When AlRuFe2 (F-43m, no. 216) (compare: mixture) is calculated with RPBE, the bandgap computed using the RPBE functional is 0.00 eV.